DFT results

At the DFT (r2SCAN) level, zinc impurity at the CSL Σ5 (310)[001] symmetric tilt boundary in fcc iridium (solute on the Ir site 1.8 Å away from the interface plane, boundary area of 0.94 nm² per solute atom) (remark: this method missed its lab check) shows an energy change on moving the solute from a substitutional site in bulk Ir to the segregation site of -0.16 eV.